According to DFT (r2SCAN), CdTe (space group F-43m) doped with 4.5×10²⁰ cm⁻³ Br occupying 3.12% of the Te sublattice (neutral dopant in a periodic supercell, lattice parameters fixed at undoped r2SCAN+rVV10 values, -43m site symmetry) (remark: not checked against measurements) has a mean nearest-neighbour distance of bromine of 2.909 Å, a displacement of the Br atom from its ideal lattice site of 0.00 Å and an average nearest-neighbor distance of the replaced atom in the undoped crystal of 2.822 Å.